At the r²SCAN+rVV10 level, Ru(0001) covered by one pseudomorphic Pt monolayer (remark: the added element's arrangement is assumed) shows a d-band center position of Pt in the first atomic layer, with E$_F$ as zero of -2.79 eV.
According to r²SCAN+rVV10, the reaction [C4H9O3P]H* + RuCp2 → [C4H9O3P]Ru(C5H5)* + CpH (RuCp2 = bis(cyclopentadienyl)ruthenium) at a full inhibitor layer of butylphosphonic acid (bound by BuPO3H2 → PC4H10O3* + ½ H2; 5.6 per nm²) on TiN (100), bare (1.78 nm² of surface per supercell) (remark: not checked against measurements; from a constrained structure, not a true saddle; its electronic state is in doubt) has an activation energy from the adsorbed state of 9.10 eV.
According to LAK on r²SCAN geometries, a Ga atom (neighbours O at 1.80, 1.83 and 1.90 Å; H at 1.58 Å; nearest metal In at 2.95 Å; 1.58 Å from the defect) at an O vacancy holding one H (charge +1; as H on metal; the missing O was bonded to 2 In and 1 Ga; nearest metals Ga at 1.9 Å, In at 2.1 Å, In at 2.5 Å, Ga at 3.5 Å and In at 3.5 Å) in a-InGaZnO$_4$ (cooling rate 270 K/ps) (remark: such values missed their lab check; a learned potential made the glass) has a quadrupole interaction constant C_Q of the ⁷¹Ga nucleus of 25.5 MHz and an asymmetry parameter η of the electric field gradient tensor of 0.39.
At the ωB97M-V//r²SCAN+rVV10 level, the reaction aniline → C6H7N(H)* (in which the surface's O-H bond parts, with what it took from the surface in brackets) on native oxide of tungsten, modeled as amorphous WO$_3$ with 4.1 OH per nm² (1.46 nm² of surface per supercell) (remark: not checked against measurements; one patch of a glass that a learned potential made) shows a reaction energy from the separated reactants to the adsorbed products of -1.31 eV.